W_5 on bare Si(100)-p(2×2) featuring buckled surface dimers, no passivation / r2SCAN+rVV10 (remark: this method missed its lab check; reactions weren't searched for, so a lower one may exist) / energy of a form that breaks surface bonds, relative to the lowest intact form -1.40 eV
perovskite (SrTiO$_3$)_4 cell with 1 O missing and Ga occupying 2 of the Ti positions, lowest arrangement found, stress-free, space group Amm2, pseudocubic axes a ≤ b ≤ c / DFT-PBEsol (remark: not checked against measurements; the cell is polar, so this may be a frozen ferroelectric's response; omits the quantum motion that keeps real SrTiO3 non-polar; includes local shifts around the defects) / ionic polarization from formal charges 6.2 μC/cm²
amorphous InGaZnO4 (cooled at 3 K/ps), Zn atom (bonded to 5 O; 3.56 Å from the defect) at an O vacancy holding one H (charge -1; as H on metal; the missing O was bonded to 2 In, 1 Ga and 1 Zn; nearest metals Zn at 1.7 Å, Ga at 1.7 Å, In at 2.0 Å, In at 2.3 Å and Zn at 3.2 Å) / DFT-r2SCAN (remark: such values missed their lab check; a learned potential made the glass; it may ionize in a larger cell; metals trap two of the electrons, and in HSE06 such forms are almost never as stable as charge +1) / quadrupole coupling C_Q of ⁶⁷Zn 13.2 MHz / field-gradient asymmetry η 0.89
cubic CoSi (cobalt monosilicide) in P2$_1$3, $\mathrm{Sn_{Si}}$ / DFT-r2SCAN (remark: not checked against measurements) / formation energy relative to that of Sn's most stable site (extreme Co-rich limit, where a native defect costs no energy) 0.00 eV / formation energy relative to that of Sn's most stable site (extreme Si-rich limit, where a native defect costs no energy) 0.00 eV / formation energy relative to that of Sn's most stable site (chemical potentials midway between their two extremes) 0.00 eV
C vacancy near the interface of SiO2 on 4H-SiC(11-20), 3.8 Å into the 4H-SiC from interface 2, at a site bonded to 4 Si, Fermi level at the VBM of 4H-SiC, against graphite / HISS (remark: one site in one model; includes a wider rearrangement of the stack; not checked against measurements) / formation energy (charge 0) 4.40 eV / formation energy (charge -1) 7.86 eV
amorphous In2O3, In atom (bonded to 5 O; 3.79 Å from the defect) at interstitial H (charge -1; as H on metal; nearest metals In at 1.9 Å, In at 2.0 Å, In at 2.8 Å, In at 2.8 Å and In at 3.3 Å) / DFT-r2SCAN (remark: not checked against measurements; a learned potential made the glass; usually not the lowest form at this charge; without the cell's charged background, about 0.2 eV higher per unit of positive charge; with the core hole its sign may differ) / initial-state In 1s binding-energy shift (relative to its element's mean in the defect-free film) 0.17 eV / initial-state In 1s binding-energy shift (relative to the same atom without the defect) 0.00 eV
solid In2(C6H14NO)2(Me)4 (C6H14NO has SMILES CNCC(C)(C)C[O-]), molecular crystal, space group P21/c, 2 formula units per primitive cell, hypothetical packing copied from the Al analogue / rev-vdW-DF2 / mean In-O bond length 2.236 Å / mean In-C bond length 2.182 Å / mean In-N bond length 2.495 Å / shortest intermolecular C-H contact 2.40 Å / shortest intermolecular H-H contact 2.14 Å / shortest intermolecular N-C contact 3.33 Å
initially bare Cu(110), after adsorbing 22.3 O per nm², 0.72 nm² cell / r2SCAN+rVV10 (remark: a rebuilt layer, which a real surface needn't reach; r2SCAN+rVV10's magnetism here may be an artefact; this method missed its lab check on level shifts) / work function 5.38 eV / change in work function from the unmodified surface 0.84 eV
uncovered (110) face of molybdenum, Ru atom (bonded to 4 O) of intact adsorbed RuO4, adsorbed at a surface density of 0.89 × 10¹⁴ per cm² / r2SCAN ΔSCF on r2SCAN+rVV10 geometries (remark: its lab check passed, but had no case like this; partly dissociated, with a bond stretched by over 18%; its calibration, in a metal, may not carry over; at best metastable, as a reacted form is lower; less sure for a transition metal in a compound) / core-level Ru 3d5/2 binding energy (from the Fermi level, calibrated to one measured line) 281.05 eV
SiH(NMe2)3 adsorbed on TiN(111), with a full layer of NH in the places of the next N, undissociated, 1.08 molecules/nm² / rev-vdW-DF2 (remark: not checked against measurements; an idealized termination) / adsorption energy (negative if bound) -0.59 eV
5-layer stack of WSe2 in AbA CaC AbA BaB AbA stacking, stacking written from the bottom layer up, anion sites capitalized / rev-vdW-DF2 (remark: not checked against measurements) / lattice constant (fixed at the lone layer's) 3.299 Å / interlayer binding energy (per interface) 22.79 meV/Å² / electrostatic potential step (vacuum above minus below) 0.0 mV / out-of-plane 2D polarization (positive upward) 0.000 pC/m
non-crystalline In–Ga–Zn oxide with [In]:[Ga]:[Zn] = 2:1:2, Ga atom (bonded to 5 O; to 6 O without the defect; 3.66 Å from the defect) at an O vacancy holding one H (charge +1; as H on metal; the missing O was bonded to 1 In and 2 Ga; nearest metals Ga at 2.1 Å, Ga at 2.4 Å, In at 2.7 Å, Zn at 3.2 Å and Zn at 3.2 Å) / LAK on r2SCAN geometries (remark: such values missed their lab check; a learned potential made the glass) / quadrupole coupling C_Q of ⁷¹Ga -13.3 MHz
aqueous-phase redox equilibrium [SbF$_3$(OH)$_3$]⁻ + 2 e⁻ + 2 H⁺ ⇌ [SbF$_3$(OH)]⁻ + 2 H$_2$O / ωB97M-V/SMD//B3LYP-D4 with no outer waters (remark: this method missed its lab check; the method's mean absolute error on like measurements is 0.49 V) / standard reduction potential vs SHE 0.56 V
hcp Ru(0001) / Al3-terminated C15 Al2La(111) junction, stack order bottom → top, 13:3 coincidence-lattice match, strained by at most 1.1%, twist angle 16° between consecutive crystals' close-packed rows / PBEsol + Landauer transport (remark: the same calculation in r2SCAN missed its lab check on sharp joins of pure metals; an idealized interface) / specific resistance 2.84 fΩ m² / mean electron reflection probability (incident from the lower Ru) 85.5 % / mean electron reflection probability (incident from the upper Al2La) 50.6 % / Landauer conductance per area 0.2401 ×10¹⁵ S/m²
3C-silicon carbide in F$\bar{4}$3m, $\mathrm{Cu_{C}}$, q = +3, off-site relaxation to a geometry resembling Cu_i + neighboring vacancy, w/o free-carrier scattering / r2SCAN + T-matrix and Boltzmann transport (remark: this method missed its lab check on dopants that give free carriers; the defect's scattering is probably a little low; may not be converged in the phonon mesh) / lattice thermal conductivity at 300 K (1e17 defects/cm³) 501 W/(m K) / lattice thermal conductivity at 300 K (1e18 defects/cm³) 472 W/(m K) / lattice thermal conductivity at 300 K (1e19 defects/cm³) 353 W/(m K) / lattice thermal conductivity at 300 K (1e20 defects/cm³) 179 W/(m K)
H interstitial in amorphous Ga-Zn-O (Ga:Zn = 1:1), mean across sites, E$_F$ at CBM, reservoir ½H$_2$ / DFT-r2SCAN (remark: a learned potential made the glass; not checked against measurements; some of its traps are shallow in r2SCAN, and may ionise in a larger cell) / formation energy (charge -1) 0.55 eV